Simulation summary

Formula  Space group  Method  Remark  Mixing energy relative to TiMoS2Te2 and HfMoS2Te2 in the P3m1 structure [meV per atom]
ordered Hf0.5Ti0.5MoS2Te2  P3m1  r²SCAN  doubtful: it includes the strain energy of another functional's geometry  2.607